When F replacing O paired with a vacant O site (FO–VO) in hafnon (HfSiO4) (in the energetically most favorable arrangement on its migration route) is calculated with r2SCAN meta-GGA (remark: a rival form or path lies close; not checked against measurements), the trace of the relaxation volume tensor for q = +1, E_F at the VBM is -2.8 Å^3 and the relaxation volume of the defect with charge +1, electron chemical potential at the CBM is 1.1 Å^3.
When a substitutional Cu dopant (CuGe) in Ge (global-minimum configuration found for each charge state) is calculated with DD-r2SCAN (remark: the spin is unsure), the relaxation volume ΔV_rel of the 0 charge state is -3.6 Å^3, the rate of change of formation energy with (001) in-plane biaxial tensile strain at charge 0 is 22 meV/% and the slope of defect formation energy vs. axial tensile strain, uniaxial stress in the [110] direction, q = 0 is 11 meV/%.
We ran r2SCAN meta-GGA on Be on C's site in 4H-SiC (P63mc) (in its lowest form at each charge) (remark: not checked against measurements) and found that its trace of the relaxation volume tensor for q = -1, E_F at the VBM is 9.9 Å^3, its relaxation volume of the defect with charge -1, electron chemical potential at the CBM is 9.5 Å^3, its strain derivative of the defect formation energy, dE_f/dε, for biaxial tension in the (001) plane, q = -1, E_F at the VBM is -190 meV/%, its strain sensitivity of the defect formation energy under [100] uniaxial tensile stress, signed minimum over orientations (q = -1, Fermi level at VBM) is -89 meV/% and its maximum strain derivative of the defect formation energy over orientations, uniaxial tension along [100], charge state -1, Fermi level at the VBM is -49 meV/%.
When a vacant In site paired with a H interstitial (Va_{In}–H_{i}) in cubic In2O3 (global-minimum configuration found for each charge state) is calculated with r2SCAN meta-GGA (remark: not checked against measurements), the trace of the relaxation volume tensor for q = -2, E_F at the VBM is 2.2 Å^3, the relaxation volume of the defect with charge -2, electron chemical potential at the CBM is -8.6 Å^3, the min. slope of formation energy vs. (001) biaxial tensile strain across orientational variants of the defect, q = -2, E_F = VBM is -61 meV/%, the maximum dE_f/dε over defect orientations for biaxial tensile strain in the (001) plane, q = -2, E_F at the VBM is 14 meV/%, the strain sensitivity of the defect formation energy under [110] uniaxial tensile stress, signed minimum over orientations (q = -2, Fermi level at VBM) is -29 meV/% and the maximum strain derivative of the defect formation energy over orientations, uniaxial tension along [110], charge state -2, Fermi level at the VBM is 36 meV/%.